First-principles data

Formula  Case  Functional  Remark  Result
amorphous LaAlO3 network  reaction La-O + HF → La-F + H-O of one molecule with one La-O bond, at one 2.22 Å bond picked for a low product, with the attacked La bonded to 6 O, and the leaving O to 3 La at angles of 118° and 127° to the bond  PBE0-D3(BJ) on r2SCAN+rVV10 geometries  a learned potential made the glass  calculated band gap at Γ of the host cell before the molecule is added 6.00 eV
amorphous organosilicate dielectric (SiCOH) containing one -CH3 group per silicon atom (simulated as Si22C22O33H66)  reaction Si-O + HF → Si-F + H-O of one molecule with one Si-O bond, at one 1.63 Å bond picked as typical, with the attacked Si bonded to 3 O and 1 C, and the leaving O to 2 Si at an angle of 148° to the bond  PBE0-D3(BJ) on r2SCAN+rVV10 geometries  the glass is a bond-switching model; a higher saddle may lie on the way  calculated electronic gap of the cell at k = 0 in the transition state (TS) 7.69 eV
amorphous Si3N4 network  reaction Si-N + H2S → Si-SH + H-N of one molecule with one Si-N bond, at one 1.81 Å bond picked as typical, with the attacked Si bonded to 4 N, and the leaving N to 3 Si at angles of 114° and 125° to the bond  PBE0-D3(BJ) on r2SCAN+rVV10 geometries  a learned potential made the glass; the highest of 2 saddles; a higher saddle may lie on the way  calculated electronic gap of the cell at k = 0 in the transition state (TS) 4.04 eV
amorphous SiOCN (hydrogen content 11 at.%, cell composition Si40O40N18C10H14)  reaction Si-O + H2 → Si-H + H-O of one molecule with one Si-O bond, at one 1.62 Å bond picked as typical, with the attacked Si bonded to 3 O and 1 N, and the leaving O to 2 Si at an angle of 120° to the bond  PBE0-D3(BJ) on r2SCAN+rVV10 geometries  the glass is a bond-switching model  calculated band gap at Γ of the host cell before the molecule is added 6.67 eV; calculated zone-centre energy gap of the cell before the neighbouring molecule reacts 6.72 eV
amorphous SrTiO3  reaction Sr-O + H2O → Sr-OH + H-O of one molecule with one Sr-O bond, at one 2.41 Å bond picked for a low product, with the attacked Sr bonded to 7 O, and the leaving O to 1 Ti and 3 Sr at angles of 98°, 112° and 116° to the bond  r2SCAN+rVV10  a learned potential made the glass; the attacked bond doesn't fully break  calculated electronic gap of the cell at k = 0 in the transition state (TS) 3.67 eV; calculated Γ-point electronic gap of the cell in the reaction's final state 3.60 eV
amorphous SiBCN (hydrogen content 8 at.%, cell composition Si28B24N54C8H10)  reaction Si-N + H2 → Si-H + H-N of one molecule with one Si-N bond, at one 1.82 Å bond picked for a low transition state, with the attacked Si bonded to 4 N, and the leaving N to 1 B and 2 Si at angles of 78° and 136° to the bond  PBE0-D3(BJ) on r2SCAN+rVV10 geometries  the glass is a bond-switching model; this glass's gap and easiest reactions may be those of defects  calculated band gap at Γ of the host cell before the molecule is added 4.09 eV
hydrogenated a-Si containing 10 atomic percent hydrogen (represented by H12Si108)  reaction Si-Si + H2 → Si-H + H-Si of one molecule with one Si-Si bond, at one 2.44 Å bond picked as typical, with the attacked Si bonded to 4 Si, and the leaving Si to 4 Si at angles of 99°, 107° and 132° to the bond  PBE0-D3(BJ) on r2SCAN+rVV10 geometries  a learned potential made the glass; the highest of 4 saddles  calculated electronic gap of the cell at k = 0 in the transition state (TS) 1.62 eV
amorphous Al2O3 network  reaction Al-O + HF → Al-F + H-O of one molecule with one Al-O bond, at one 1.74 Å bond picked as typical, with the attacked Al bonded to 4 O, and the leaving O to 3 Al at angles of 114° and 116° to the bond  r2SCAN+rVV10  a learned potential made the glass; the molecule splits at another bond first; the attacked bond doesn't fully break  calculated Γ-point electronic gap of the cell in the reaction's final state 4.34 eV
amorphous La2Si2O7 network  reaction La-O + H2O → La-OH + H-O of one molecule with one La-O bond, at one 2.16 Å bond picked for a low transition state, with the attacked La bonded to 6 O, and the leaving O to 3 La at angles of 127° and 138° to the bond  r2SCAN+rVV10  a learned potential made the glass  calculated band gap at Γ of the host cell before the molecule is added 4.59 eV; calculated zone-centre energy gap of the cell before the neighbouring molecule reacts 4.67 eV
non-crystalline SiCN hydrogenated to 39 at.% H (cell formula Si36N22C28H54)  reaction Si-N + HCl → Si-Cl + H-N of one molecule with one Si-N bond, at one 1.77 Å bond picked as typical, with the attacked Si bonded to 3 N and 1 C, and the leaving N to 3 Si at angles of 118° and 122° to the bond  r2SCAN+rVV10  the glass is a bond-switching model; the highest of 2 saddles  calculated electronic gap of the cell at k = 0 in the transition state (TS) 4.08 eV
amorphous CaMgSi2O6  reaction Ca-O + H2O → Ca-OH + H-O of one molecule with one Ca-O bond, at one 2.27 Å bond picked as typical, with the attacked Ca bonded to 6 O, and the leaving O to 1 Si and 2 Ca at angles of 117° and 135° to the bond  PBE0-D3(BJ) on r2SCAN+rVV10 geometries  a learned potential made the glass; the attacked bond doesn't fully break  calculated electronic gap of the cell at k = 0 in the transition state (TS) 6.50 eV; calculated Γ-point electronic gap of the cell in the reaction's final state 5.96 eV
amorphous AlN network  reaction Al-N + HBr → Al-Br + H-N of one molecule with one Al-N bond, at one 1.86 Å bond picked for a low transition state, with the attacked Al bonded to 4 N, and the leaving N to 4 Al at angles of 86°, 107° and 162° to the bond  r2SCAN+rVV10  a learned potential made the glass  calculated band gap at Γ of the host cell before the molecule is added 2.69 eV